formula	system	functional	remark	log10 of the rate constant of crossing the barrier in s⁻¹ (from the start of the path, 400 °C)	log10 of the rate constant of crossing the barrier in s⁻¹ (from the start of the path, 600 °C)	log10 of the rate constant of crossing the barrier in s⁻¹ (from the start of the path, 800 °C)	log10 of the rate constant of crossing the barrier in s⁻¹ (from the start of the path, 1000 °C)
otherwise clean Si (001)-2×1 surface with +3.0% in-plane lattice strain	reaction SiH2* → SiH* + H* (decomposition of an adsorbed fragment; the group's H moves to a surface Si atom that is bonded to its site) bridging neighbouring atoms of two dimers in one row (Si and Si), lateral cell area of 2.51 nm²	transition-state theory on rev-vdW-DF2//r²SCAN+rVV10	r2SCAN+rVV10 missed its lab check on barriers; a bare dimer is flat rather than buckled in some state; a state with two lone dangling bonds may have a lower, spin-polarized form; its electronic state is in doubt; on this stretched face a flat dimer may be lower; the reference surface isn't in its lowest form	9.1	10.0	10.7	11.1